Task: estimate the DFT-r2SCAN result for Zr<sub>3</sub>Ti<sub>2</sub>Si<sub>3</sub> [P6<sub>3</sub>/mcm].
Answer: net magnetization 0.00 μB per atom

Task: estimate the r2SCAN+U result for BaLaCuTiO<sub>6</sub> [Pma2].
Answer: net magnetization 0.00 μB per atom

Q: What does DFT-r2SCAN give for Cu2Ta4O11 [P21/c]?
A: The net magnetization is 0.00 μB per atom.

Q: What does DFT-HSE06 give for CsSnCl<sub>3</sub> [Pnma]?
A: The net magnetization is 0.00 μB per atom.

Task: estimate the DFT-r2SCAN result for Tc<sub>5</sub>Ge<sub>3</sub> [I4/mcm].
Answer: net magnetization 0.00 μB per atom

Task: estimate the DFT-r2SCAN result for Ni<sub>11</sub>Pt<sub>20</sub>Cu<sub>4</sub>Au<sub>4</sub>Zn<sub>3</sub> [C2/m] (remark: the magnetic order is undecided).
Answer: net magnetization 0.38 μB per atom

Q: What does r2SCAN+D4 give for Cd(NH<sub>3</sub>)F<sub>2</sub> [Cm]?
A: The net magnetization is 0.00 μB per atom.

Q: What does PBE0 give for Sr16Hf7WO32 [P2/m] (remark: the magnetic order is undecided)?
A: The net magnetization is 0.04 μB per atom.

Task: estimate the HSE06+D3 result for AlGeSe [P-3m1].
Answer: net magnetization 0.00 μB per atom

Q: What does r2SCAN+rVV10 give for W<sub>23</sub>Sn<sub>3</sub>Bi<sub>3</sub> [Pma2]?
A: The net magnetization is 0.00 μB per atom.

Task: estimate the r2SCANh result for ilmenite-type NiMnO<sub>3</sub>.
Answer: net magnetization 0.20 μB per atom
As measured, it has a saturation moment per atom of 0.088 μB (298 K, room temperature, not ground state).

Q: What does r2SCAN+rVV10 give for Zr<sub>2</sub>Ta<sub>2</sub>W<sub>3</sub>O<sub>2</sub> [I4/mmm]?
A: The net magnetization is 0.00 μB per atom.

Q: What does DFT-r2SCAN give for BaAg<sub>7</sub>FeV<sub>7</sub>F<sub>48</sub> [C2/m] (remark: the magnetic order is undecided)?
A: The net magnetization is 0.06 μB per atom.

Task: estimate the DFT-r2SCAN result for NaNb<sub>4</sub>O<sub>5</sub>Cl [P4/mmm].
Answer: net magnetization 0.00 μB per atom

Task: estimate the DFT-r2SCAN result for BaPdSnSe<sub>4</sub> [I4/mcm].
Answer: net magnetization 0.00 μB per atom

Task: estimate the r2SCAN+rVV10 result for KMo<sub>4</sub>C<sub>14</sub>S<sub>8</sub> [P3].
Answer: net magnetization 0.00 μB per atom

Q: What does DFT-r2SCAN give for LaZn<sub>3</sub>As<sub>3</sub> [C2/m]?
A: The net magnetization is 0.00 μB per atom.

Q: What does r2SCAN+rVV10 give for Ba<sub>4</sub>Zn<sub>6</sub>As<sub>6</sub>O [P-4m2]?
A: The net magnetization is 0.00 μB per atom.

Q: What does DFT-r2SCAN give for Mg<sub>13</sub>Al<sub>2</sub>O<sub>16</sub> [C2/m]?
A: The net magnetization is 0.00 μB per atom.

Task: estimate the r2SCAN+rVV10 result for Zn<sub>3</sub>Sb<sub>2</sub>As<sub>2</sub>O<sub>6</sub>F<sub>6</sub> [Fmm2].
Answer: net magnetization 0.00 μB per atom

Task: estimate the DFT-r2SCAN result for Ni<sub>4</sub>Al<sub>3</sub>Si [P-3m1].
Answer: net magnetization 0.00 μB per atom

Task: estimate the r2SCAN+rVV10 result for K<sub>3</sub>Ir<sub>9</sub>In<sub>3</sub>Sn<sub>8</sub> [P3m1].
Answer: net magnetization 0.00 μB per atom

Task: estimate the r2SCAN+rVV10 result for orthorhombic CsSnBr<sub>3</sub>.
Answer: net magnetization 0.00 μB per atom

Q: What does DFT-r2SCAN give for K<sub>2</sub>MoO<sub>4</sub> [C2/m]?
A: The net magnetization is 0.00 μB per atom.

Task: estimate the DFT-r2SCAN result for Co<sub>2</sub>Ga<sub>2</sub>GeAs [R3m].
Answer: net magnetization 0.00 μB per atom

Q: What does DFT-r2SCAN give for CsSr<sub>3</sub>Ni<sub>8</sub>Ge<sub>2</sub>As<sub>6</sub> [P4/mmm]?
A: The net magnetization is 0.00 μB per atom.

Q: What does r2SCAN+rVV10 give for BaSr<sub>2</sub>La<sub>3</sub>Te<sub>6</sub> [P-4m2]?
A: The net magnetization is 0.00 μB per atom.

Task: estimate the DFT-r2SCAN result for Ni<sub>4</sub>Zn<sub>2</sub>AlGe [P4/mmm].
Answer: net magnetization 0.00 μB per atom

Q: What does r2SCAN+rVV10 give for BaAg<sub>2</sub>Se<sub>2</sub> [I4/mmm]?
A: The net magnetization is 0.00 μB per atom.

Q: What does DFT-r2SCAN give for FeCo2Ni2 [I4/mmm]?
A: The net magnetization is 1.61 μB per atom.

Q: What does DFT-PBEsol give for NiBi [Cmcm]?
A: The net magnetization is 0.00 μB per atom.

Q: What does rev-vdW-DF2 give for PdPt2RhSe4I2F2 [P1]?
A: The net magnetization is 0.00 μB per atom.